First-principles data

Fe₃PtPdNi (space group Pm); PBEsol; DOS within ~0.4 eV of E_F: 0.740 states/eV per atom; spin polarization around the Fermi energy: -39.49 %; largest atomic spin magnetic moment: 2.861 μB